DFT (r2SCAN) gives AlZr₄C₂Sb (P6̄m2) a shear modulus G of 81.6 GPa, a Young modulus of 204 GPa, a Poisson's ratio of 0.25, a ρ_calc of 6.31 g/cm³, a bulk modulus (K) of 134 GPa and a universal anisotropy index A^U of 0.11.
DFT (r2SCAN) gives Ni₄Sc₃ (R3̄) an elastic stiffness constant C15 of -0.5 GPa.
DFT (r2SCAN) gives RhNiCa₂N₂ (Pmmm) a CIELAB lightness L* of 71, a CIELAB red-green coordinate a* of 5, a CIE b* of 5 and a metric chroma C*ab of 7.
DFT (r2SCAN) predicts that SnGa₂Pd (P2₁/m) has an unscreened plasma frequency of 6.59 eV, an RMS Fermi velocity of 9.44 ×10⁵ m/s, an electrical resistivity times electron MFP of 11.2 ×10⁻¹⁶ Ω m², a lowest free-carrier plasma energy of 5.89 eV, a maximum plasma frequency of 7.62 eV and a ρ × λ (best axis) of 8.82 ×10⁻¹⁶ Ω m².